WMoS2Se2 (space group R3m), at 2 GPa | PBE+D3(BJ) | volume: 17.9 Å³/atom
LiHNb$_2$O$_6$ (space group No. 146), pressure: 1.5 GPa | PBE0@PBE | calculated E$_g$ (direct): 5.806 eV
MgLaScO$_4$ (space group No. 107), pressure: 2 GPa | GGA-PBEsol | volumetric strain: -1.427 %
TaTe$_4$ (space group No. 124) | GGA-PBEsol | heat of formation: -0.26 eV per atom
Hg$_3$Zn$_3$S$_5$Se (space group No. 156), -2% equibiaxial strain in (0001) | GGA-PBEsol | strain energy: 6.199 meV/atom | half-trace of the in-plane stress tensor (compression negative): -2.146 GPa
Zr$_6$FeTeS (space group No. 174) | r²SCAN | a: 7.624 Å | c: 3.526 Å | density ρ: 7.138 g/cm^3 | average nearest-neighbor distance: 2.699 Å
WMo$_2$N$_3$ (space group No. 164), +0.8% equibiaxial strain in (0001) | LAK | calculated band gap: 0.00 eV
In$_4$As$_3$P (space group No. 215), +1.6% equibiaxial strain in (001) | GGA-PBE (remark: doubtful: differences from other cells or methods may come from unequal k-meshes, smearings or other settings; without LO-TO splitting) | highest Γ-point phonon frequency: 274 cm-1
CaSn2ZnSe4 (space group P4mm) | rev-vdW-DF2 | a: 5.116 Å | c: 7.911 Å | density ρ: 5.282 g/cm^3 | average nearest-neighbor distance: 2.752 Å | minimum distance from Ca to its nearest neighbors: 2.966 Å | longest center-to-vertex distance in the Ca coordination polyhedron: 2.966 Å
Cd3ZnSe4 (space group Pm) | GGA-PBEsol | hole conductivity effective mass (directional harmonic mean): 0.186 m_0
Pd$_2$Ni$_2$GeSi (space group No. 174), +3.6% shear deformation between [0001] and [1$\bar{1}$00] | SevenNet-l3i5 (machine-learned potential) | strain energy: 2.936 meV/atom | shear stress: 1.972 GPa
Zr$_6$CN$_5$ (space group No. 164) | GGA-PBEsol | calculated band gap: 0.00 eV
ScSbSeTe$_2$ (space group No. 8) | GGA-PBEsol (remark: doubtful) | m$_e$*: 0.57 m_0
MgW (space group No. 65) | LDA | DOS within ~0.2 eV of E$_F$: 0.548 states/eV per atom | mean magnitude of the group velocity on the Fermi surface: 5.121 10⁵ m/s
Zr$_2$N (space group No. 136), pressure: 4 GPa | r²SCAN | DOS within ~0.2 eV of E$_F$: 0.456 states/eV per atom
ScInAlN$_3$ (space group No. 156), +0.5% equibiaxial strain in (0001) | WC | calculated band gap: 1.66 eV